## Li6SiWO8 (Pm)
PET-OMAD-S (machine-learned potential) results
polycrystalline shear modulus in the Voigt-Reuss-Hill approximation: 36.95 GPa
Hill-averaged Young's modulus: 93.05 GPa
Poisson's ratio (Voigt–Reuss–Hill average): 0.259
longitudinal acoustic velocity (polycrystalline average): 5.495 km/s
S-wave velocity of the polycrystalline material: 3.133 km/s
Debye temperature from elastic constants: 473.1 K

## hexagonal K5AgTe3 (P-62m)
PET-MAD-S 1.6 (machine-learned potential) results
polycrystalline shear modulus in the Voigt-Reuss-Hill approximation: 2.87 GPa
Hill-averaged Young's modulus: 7.90 GPa
single-crystal elastic constant C11: 24.65 GPa
single-crystal elastic constant C12: 17.26 GPa
single-crystal elastic constant C13: 0.14 GPa
single-crystal elastic constant C33: 18.28 GPa

## rhombohedral InGaAl2Se6 (R3)
PET-MAD-S 1.6 (machine-learned potential) results
polycrystalline shear modulus in the Voigt-Reuss-Hill approximation: 29.29 GPa
Hill-averaged Young's modulus: 77.82 GPa
single-crystal elastic constant C11: 125.8 GPa
single-crystal elastic constant C12: 61.67 GPa
single-crystal elastic constant C13: 45.31 GPa
single-crystal elastic constant C33: 124.8 GPa

## trigonal GaNO4 (P3_221)
SevenNet-l3i5 (machine-learned potential) results
polycrystalline shear modulus in the Voigt-Reuss-Hill approximation: 31.49 GPa
Hill-averaged Young's modulus: 82.98 GPa
single-crystal elastic constant C11: 102.6 GPa
single-crystal elastic constant C12: 49.94 GPa
single-crystal elastic constant C13: 56.04 GPa
single-crystal elastic constant C33: 175.4 GPa

## hexagonal Sc2InGaO6 (P-6m2)
SevenNet-l3i5 (machine-learned potential) results
polycrystalline shear modulus in the Voigt-Reuss-Hill approximation: 60.66 GPa
Hill-averaged Young's modulus: 162.1 GPa
single-crystal elastic constant C11: 252.3 GPa
single-crystal elastic constant C12: 157.2 GPa
single-crystal elastic constant C13: 114.6 GPa
single-crystal elastic constant C33: 219.0 GPa

## rhombohedral CrTiC2 (R-3m)
SevenNet-0 (machine-learned potential) results
polycrystalline shear modulus in the Voigt-Reuss-Hill approximation: 103.8 GPa
Hill-averaged Young's modulus: 275.8 GPa
single-crystal elastic constant C11: 368.3 GPa
single-crystal elastic constant C12: 170.4 GPa
single-crystal elastic constant C13: 230.8 GPa
single-crystal elastic constant C33: 462.6 GPa

## orthorhombic TiGeO4 (Cmmm)
PBEsol+U results
polycrystalline shear modulus in the Voigt-Reuss-Hill approximation: 119.8 GPa
Hill-averaged Young's modulus: 306.1 GPa

## monoclinic Nb6As5P (C2)
PBEsol results
polycrystalline shear modulus in the Voigt-Reuss-Hill approximation: 100.6 GPa
Hill-averaged Young's modulus: 254.8 GPa
Poisson's ratio (Voigt–Reuss–Hill average): 0.267
longitudinal acoustic velocity (polycrystalline average): 6.325 km/s
S-wave velocity of the polycrystalline material: 3.568 km/s
Debye temperature from elastic constants: 460.8 K